A neutral N vacancy defect (VN) in Mo₅Ti₂₅N₂₉ (P4/m) was studied in PBEsol, where its net moment change per monovacancy (ΔM_vac) equals 0.00 μ_B.
Within r2SCAN+rVV10, a neutral Pt vacancy in Rh2PtBi2Sb (P63/mmc) is found to have a net moment change per monovacancy (ΔM_vac) of 0.00 μ_B.
A neutral O vacancy defect (VO) in WIn₃Tl₃O₁₂ (R3) was studied in r2SCAN, where its net moment change per monovacancy (ΔM_vac) equals 0.00 μ_B.
A neutral O vacancy defect (VO) in TaRbTeO₆ (P3̄1c) was studied in HSE06, where its net moment change per monovacancy (ΔM_vac) equals 0.00 μ_B.
Within r2SCAN, a neutral Cu vacancy defect (VCu) in Al₆Cu₇Ni (R3̄m) is found to have a net moment change per monovacancy (ΔM_vac) of 0.00 μ_B.
Within r2SCAN, a neutral Ga vacancy defect (VGa) in GaAgY₂ (Fm3̄m) is found to have a net moment change per monovacancy (ΔM_vac) of 0.00 μ_B.
Within r2SCAN, a neutral O vacancy defect (VO) in ThAlY₃Ge₃O₁₄ (R3̄m) is found to have a net moment change per monovacancy (ΔM_vac) of 0.00 μ_B.
Within r2SCAN, a neutral N vacancy defect (VN) in Ba₉Ge₃N₁₀ (P6₃/m) is found to have a net moment change per monovacancy (ΔM_vac) of 0.00 μ_B.
A neutral O vacancy defect (VO) in Zn₈Sr₇NaO₁₆ (Cm) was studied in r2SCAN, where its net moment change per monovacancy (ΔM_vac) equals -1.21 μ_B.
Within r2SCAN, a neutral O vacancy in Ni3Nb7O20 (P-1) is found to have a net moment change per monovacancy (ΔM_vac) of -2.09 μ_B.
A neutral Mg vacancy defect (VMg) in BiMgK (Pnma) was studied in r2SCAN, where its net moment change per monovacancy (ΔM_vac) equals 1.08 μ_B.
Within r2SCAN, a neutral N vacancy defect (VN) in Cr₆FeMn₅N₁₂ (P4/mmm) is found to have a net moment change per monovacancy (ΔM_vac) of 0.36 μ_B.
A neutral Bi vacancy in LiBi3O8 (Cmmm) was studied in r2SCAN+rVV10, where its net moment change per monovacancy (ΔM_vac) equals 0.00 μ_B.
Within r2SCAN, a neutral Se vacancy defect (VSe) in Pd₃SrSe₄ (Pm3̄n) is found to have a net moment change per monovacancy (ΔM_vac) of 0.00 μ_B.
A neutral Sr vacancy defect (VSr) in Sr₃As₈Te₃ (Pmn2₁) was studied in r2SCAN+rVV10, where its net moment change per monovacancy (ΔM_vac) equals 0.00 μ_B.
A neutral N vacancy defect (VN) in Zr₆Hf₆Mg₂CaLi₁₈N₂₄ (C2/m) was studied in r2SCAN, where its net moment change per monovacancy (ΔM_vac) equals 0.00 μ_B.
A neutral In vacancy defect (VIn) in In₂AgZrTh₄ (I4/mcm) was studied in r2SCAN, where its net moment change per monovacancy (ΔM_vac) equals 0.00 μ_B.
A neutral O vacancy defect (VO) in W₂HfCs₂TeO₁₂ (C2/m) was studied in HSE06, where its net moment change per monovacancy (ΔM_vac) equals 0.00 μ_B.
Within r2SCAN, a neutral Ni vacancy defect (VNi) in half-Heusler PbNiHf is found to have a net moment change per monovacancy (ΔM_vac) of 0.00 μ_B.
Within r2SCAN, a neutral Ca vacancy in CaSn2Te3 (I4/mmm) is found to have a net moment change per monovacancy (ΔM_vac) of 0.00 μ_B.
Within r2SCAN+rVV10, a neutral Zn vacancy defect (VZn) in zincblende ZnPo is found to have a net moment change per monovacancy (ΔM_vac) of 0.00 μ_B.
A neutral Nd vacancy defect (VNd) in Nd₂₈C₂O₄₁ (P3̄) was studied in r2SCAN (remark: 4f moments left out), where its net moment change per monovacancy (ΔM_vac) equals 1 μ_B.
Within r2SCAN, a neutral O vacancy defect (Va_O) in VTi₃O₆ (R3̄) is found to have a net moment change per monovacancy (ΔM_vac) of 0.00 μ_B.
A neutral C vacancy in Zr4AlC2 (P63/mmc) was studied in r2SCAN, where its net moment change per monovacancy (ΔM_vac) equals 0.00 μ_B.